DFT results

Q: What does LDA give for monoclinic Mg3Zn3SSe5 (No. 8) ((1,1) superlattice) (remark: doubtful: it includes the strain energy of another functional's geometry)?
A: The formation energy is -0.93 eV per atom.

Task: estimate the PBEsol result for monoclinic MgHg2Se3 (No. 5).
Answer: mean distance from Mg to its 4 nearest neighbours 2.652 Å

Q: What does LDA give for a sheet of MoSTe (two layers, parallel, S over Te) (remark: doubtful)?
A: The work function is 3.54 eV.

Q: What does PBEsol give for orthorhombic SnPbGeSi (No. 25) ((1,1) superlattice)?
A: The mean distance from Pb to its 4 nearest neighbours is 2.686 Å.